Computed values

amorphous In-Ga-Zn oxide (In:Ga:Zn = 10:1:1), O atom (bonded to 3 In and 1 Ga at 1.82 to 2.46 Å), defect-free, quenched sample 6 by LAK on r2SCAN geometries (remark: such values missed their lab check; a learned potential made the glass; the sign means little, as η is near 1) → C_Q(¹⁷O) -2.77 MHz
amorphous gallium zinc oxide with an atomic Ga:Zn ratio of 5:1, O atom (bonded to 2 Ga and 1 Zn; 2.93 Å from the defect) at two interstitial H from a split H2 (charge 0; as one H on metal and a hydroxyl; the metals nearest to either H are Ga at 1.6 Å, Ga at 2.4 Å, Ga at 2.5 Å, Zn at 2.8 Å and Ga at 3.0 Å) by DFT-r2SCAN (remark: such values missed their lab check; a learned potential made the glass) → C_Q(¹⁷O) 4.37 MHz, electric field gradient asymmetry parameter 0.65